Crystal, System, Theory, Remark, Result
gaseous CuBr2, name: copper dibromide, ωB97M-V//ωB97X-D3(BJ), -, energy change of the anion on relaxation from the neutral geometry -0.04 eV
gas-phase dissociative electron attachment e⁻ + In(C5Me5)Me2 → In(C5Me5)Me + CH3⁻, -, PBE0-D3(BJ)//ωB97X-D3(BJ), not checked against measurements, 0 K thermochemical threshold energy 2.42 eV